crystal, symmetry, case, theory, remark, midgap formation energy [eV]
baddeleyite-type TiO2, -, "niobium substitutional on titanium (NbTi), at the chemical potential limit most favorable to the defect", r2SCAN with HSE06 band edges, further charges may be stable, -1.10
YZnPO, R-3m, "N on O's site, in the growth that favours it most", r2SCAN with HSE06 band edges, -, -0.08